Compound; Symmetry; Theory; BTE-calculated LTC along the a axis at 300 K using r2SCAN [W/mK]; Lattice thermal cond. κ_latt ∥ b (T = 300 K, r2SCAN, Boltzmann eq.) [W/mK]; κph ∥ c (300 K, BTE, r2SCAN) [W/mK]; Phonon MFP at 50% of cumulative κL at 300 K from the Boltzmann transport equation with r2SCAN [nm]; Mean κ_lat at 300 K with no phonon–isotope scattering (r2SCAN phonon BTE) [W/mK]; 4-phonon to total scattering rate ratio for heat-carrying modes (phonon BTE, r2SCAN, 300 K) [%]
Na5VO5; Pbcm; r²SCAN; 2.05; 1.65; 2.16; 9.3; 1.96; 13.4
CuGa2AsTe2; I-4m2; r2SCAN+rVV10; 16.02; 16.02; 9.88; 113.3; 14.38; 14.0
MgSnN2; Pna21; r²SCAN; 44.32; 42.87; 49.38; 394.7; 50.39; 2.0
Ba2Ge2Te5; Pna21; r²SCAN; 0.62; 0.63; 0.69; 21.7; 0.66; 6.5
K4ZnP2; R-3m; r2SCAN+rVV10; 1.69; 1.69; 1.41; 16.3; 1.60; 9.5
monazite-type LaAsO4; P21/c; r²SCAN; 3.07; 2.51; 2.82; 14.2; 2.68; 9.2
BeTe; F-43m; r²SCAN; 77.28; 77.28; 77.28; 161.2; 152.26; 10.1
Zn5SeS4; I-4m2; r²SCAN; 19.69; 19.69; 14.83; 240.1; 18.98; 15.0
BaMgF4; Cmc21; r²SCAN; 1.98; 1.26; 1.82; 16.6; 1.69; 15.3
CaSb4Te7; P-3m1; r2SCAN+rVV10; 1.91; 1.91; 0.49; 11.5; 1.44; 9.0
α-FeP4; -; r²SCAN; 37.60; 29.56; 35.80; 101.8; 34.63; 2.7
B1 SrTe; -; r²SCAN; 9.95; 9.95; 9.95; 33.2; 10.33; 17.0
SrZnPF; P4/nmm; r²SCAN; 6.75; 6.75; 4.46; 31.6; 6.06; 7.5
MgHgTe2; R3m; r2SCAN+rVV10; 1.77; 1.77; 1.13; 16.8; 1.57; 34.4
Sr4ZrN4; P-1; r²SCAN; 2.93; 3.00; 2.92; 34.4; 2.99; 8.1
Ga2GeSe; I-42d; r2SCAN+rVV10; 10.82; 10.82; 10.25; 92.8; 10.91; 10.0